DFT results

According to GGA-PBEsol, Zn2CdBa (R3m, no. 160) has an elastic Debye temperature of 187.9 K. At the GGA-PBEsol level, Ca3Cd2As4 (C2/m) shows an elastic Debye temperature of 276.9 K. According to r²SCAN, RuW3Ni2Ag2Al8 (Fmmm) (on the lattice of RuW3Ni2Cu2Al8) has an elastic Debye temperature of 422.6 K. According to r²SCAN, Sc2TlRbSe4 (P-6m2, no. 187) has an elastic Debye temperature of 246.1 K.